- an isolated pair of neutral Ar and Bi atoms, lowest electronic state found, the interaction energy over the bare nuclei's repulsion: scalar-relativistic r²SCAN (remark: not checked against measurements) screening function at r = 0.7 Å 0.0237, screening function at r = 0.8 Å 0.0167, screening function at r = 0.9 Å 0.0121
- an isolated pair of neutral Mo and Ir atoms, lowest electronic state found, the interaction energy over the bare nuclei's repulsion: scalar-relativistic r²SCAN (remark: not checked against measurements; lacks spin-orbit coupling, which matters here) screening function at r = 1.1 Å 0.00334, screening function at r = 1.2 Å 0.00218, screening function at r = 1.3 Å 0.00138, screening function at r = 1.4 Å 0.000830, screening function at r = 1.5 Å 0.000460, screening function at r = 1.6 Å 0.000213
- single gas-phase pair of neutral Fe and Bi atoms, lowest electronic state found, interaction energy divided by the bare nuclear Coulomb repulsion: scalar-relativistic r²SCAN (remark: not checked against measurements; lacks spin-orbit coupling, which matters here) screening function at r = 1 Å 0.00632, screening function at r = 1.1 Å 0.00451, screening function at r = 1.2 Å 0.00320, screening function at r = 1.3 Å 0.00226, screening function at r = 1.4 Å 0.00158, screening function at r = 1.5 Å 0.00109
- single gas-phase pair of neutral S and Os atoms, lowest electronic state found, interaction energy divided by the bare nuclear Coulomb repulsion: scalar-relativistic r²SCAN (remark: not checked against measurements; lacks spin-orbit coupling, which matters here) screening function at r = 1 Å 0.00707, screening function at r = 1.1 Å 0.00478, screening function at r = 1.2 Å 0.00312, screening function at r = 1.3 Å 0.00195, screening function at r = 1.4 Å 0.00112, screening function at r = 1.5 Å 0.000541